Simulation summary

At the MACE-MPA-0 (machine-learned potential) level, Zr<sub>2</sub>TaN<sub>3</sub> (Immm, orthorhombic) shows an average volume per atom of 11.7 Å³ per atom.
At the PBEsol+D3(BJ) level, AuCdI<sub>3</sub> (C2/m, monoclinic) shows a formation energy of -0.71 eV per atom.
According to HSE06, K<sub>2</sub>AcLaO<sub>4</sub> (P2/m, monoclinic) has a conduction-band effective mass of 0.45 m0.
At the PBEsol level, CdInPS (R3m) (-2.4% uniaxial strain along [0001]) shows an average volume per atom of 24.8 Å³ per atom.
At the MACE-MPA-0+D3(BJ) (machine-learned potential) level, YBiO<sub>2</sub>I<sub>2</sub> (P4mm, tetragonal) shows a bulk elastic modulus of 37 GPa.
At the TASK level, ZnTl<sub>2</sub>Se<sub>4</sub> (I-4, tetragonal) shows a calculated minimum vertical band gap of 1.045 eV.
At the SCAN+rVV10 level, CsAuF<sub>6</sub> (R-3m, rhombohedral) (-1% biaxial strain in the (0001) plane) shows an E(ε) − E(0) of 1.330 meV per atom and an average in-plane normal stress (+ tensile, − compressive) of -0.679 GPa.
At the PET-OMAD-S+D3(BJ) (machine-learned potential) level, In<sub>2</sub>AlP<sub>2</sub>As (I-4m2, tetragonal) (-0.8% biaxial strain in the (001) plane) (remark: without LO-TO splitting) shows a maximum zone-center phonon frequency (no LO-TO splitting) of 416 cm^-1.
According to AM05, MgRh<sub>2</sub>PdB (P4/mmm, tetragonal) has a density of states within about 0.2 eV of the Fermi energy of 0.858 states/eV per atom.
According to r2SCAN, Cu2HgPbS4 (I-42m) has a crystallographic density D<sub>x</sub> of 6.200 g cm⁻³, a mean nearest-neighbor separation of 2.371 Å, a lattice parameter a of 5.627 Å, a c-axis lattice parameter of 11.22 Å and a Pb-site bond length averaged over the 4 nearest neighbours of 2.604 Å.
At the PBEsol level, LaZrAs (P4/nmm) shows a stiffness matrix element C33 of 134.6 GPa, a stiffness matrix element C44 of 21.07 GPa, a directionally averaged bare plasma frequency of 2.595 eV, a basal-plane Drude plasma energy ħω_p of 2.850 eV, a c-axis Drude plasma frequency of 1.989 eV and a direction-averaged ρλ of 26.26 10⁻¹⁶ Ω m².
At the PBEsol level, ordered Hg<sub>0.25</sub>Zn<sub>0.75</sub>Se<sub>0.5</sub>Te<sub>0.5</sub> (P3m1, trigonal) shows a Hill shear modulus of 20.08 GPa, an E<sub>Hill</sub> of 53.33 GPa, a stiffness matrix element C11 of 76.64 GPa, a stiffness matrix element C12 of 38.94 GPa, a stiffness matrix element C13 of 33.59 GPa and a stiffness matrix element C33 of 102.0 GPa.
At the r2SCAN level, Rh<sub>3</sub>Pt (I4/mmm, tetragonal) shows an average volume per atom of 14.1 Å³ per atom.
At the Stillinger-Weber (force field) level, ordered Cd<sub>0.5</sub>Zn<sub>0.5</sub>S<sub>0.75</sub>Te<sub>0.25</sub> (R3m, rhombohedral) (-2% biaxial strain in the (0001) plane) shows an average volume per atom of 23.5 Å³ per atom.
At the r2SCAN+rVV10 level, Sc3CoAl3Ge2 (P-62m) (+1.5% biaxial strain in the (10-10) plane) shows an average volume per atom of 17.0 Å³ per atom.
At the r2SCAN+SOC level, Cs2SnH6 (Fm-3m) shows a formation energy of -0.11 eV per atom.
At the HSE06 level, Ba2La2O2SeS2 (C2/m) shows an average volume per atom of 27.3 Å³ per atom.
At the MACE-MPA-0 (machine-learned potential) level, NiAs-type ScTe (-2% biaxial strain in the (11-20) plane) shows a lowest zone-centre optic mode frequency (negative when imaginary) of 116.0 cm^-1.
At the MACE-MPA-0 (machine-learned potential) level, ordered Ga<sub>0.5</sub>Al<sub>0.5</sub>As<sub>0.5</sub>Sb<sub>0.5</sub> (Pmm2, orthorhombic) (-2.4% biaxial strain in the (001) plane, other dimensions held) shows an E(ε) − E(0) of 12.25 meV per atom and an average in-plane normal stress (+ tensile, − compressive) of -3.268 GPa.
According to PBEsol, Rb2CaCl2I2 (I4/mmm) (+2% biaxial strain in the (001) plane, other dimensions held) has an ε(0) of 9.6.
At the PET-OMat-S (machine-learned potential) level, ordered AlP<sub>0.75</sub>As<sub>0.25</sub> (P-4m2, tetragonal) (+0.8% uniaxial strain along [100]) shows an E(ε) − E(0) of 0.478 meV per atom and a stress along the uniaxial loading direction (positive for tension) of 0.910 GPa.
According to r2SCAN, CaMgSe<sub>2</sub> (R3m, rhombohedral) has a conduction-band effective mass of 0.80 m0.
At the r2SCAN+SOC level, Zr4AgGa (I422) (-2.4% uniaxial strain along [100]) shows a density of states within about 0.2 eV of the Fermi energy of 1.079 states/eV per atom.
At the rSCAN level, ordered In<sub>0.25</sub>Ga<sub>0.25</sub>Al<sub>0.5</sub>P (P3m1, trigonal) shows a calculated VBM–CBM gap of 1.51 eV.
According to HISS, Ga<sub>2</sub>AlPSb<sub>2</sub> (P3m1, trigonal) (+1% biaxial strain in the (10-10) plane) (remark: doubtful) has a calculated VBM–CBM gap of 0.33 eV.
According to HSE06, Ca<sub>2</sub>Au<sub>3</sub>Ga (Pmm2, orthorhombic) (remark: doubtful) has a density of states within about 0.2 eV of the Fermi energy of 0.435 states/eV per atom.
According to PET-OMAD-S (machine-learned potential), SnSi<sub>5</sub> (Imm2, orthorhombic) has a Debye characteristic temperature from elastic data of 412.6 K.
According to HSEsol, InGa6As5Sb2 (Imm2) (at 3 GPa) has a calculated VBM–CBM gap of 0.72 eV.
At the SevenNet-0 (machine-learned potential) level, CuHg<sub>2</sub>InSe<sub>4</sub> (I-4, tetragonal) (+1% biaxial strain in the (001) plane, other dimensions held) shows a lowest zone-centre optic mode frequency (negative when imaginary) of 26.18 cm^-1.
At the PBEsol level, TaWIr<sub>10</sub> (C2/m, monoclinic) (remark: without LO-TO splitting) shows a maximum zone-center phonon frequency (no LO-TO splitting) of 212 cm^-1.
Experiment gives GaSb (sphalerite, F-43m) a band gap of 0.72 eV. At the HSE06 level, GaSb (C2/m, monoclinic) shows a calculated VBM–CBM gap of 0.56 eV.
According to GFN1-xTB (tight binding), Ti2MoS5Se (P3m1) (remark: doubtful: it relaxed to a cell whose proportions differ from the given one's by over 8%) has a bulk elastic modulus of 43 GPa.